According to G0W0 with the Bethe-Salpeter equation (from r2SCAN), SrB4O7 [C2] has a G0W0-BSE energy of the first direct exciton of 9.94 eV and a calculated electron–hole binding energy counted in the optical gap E_opt of 1.18 eV.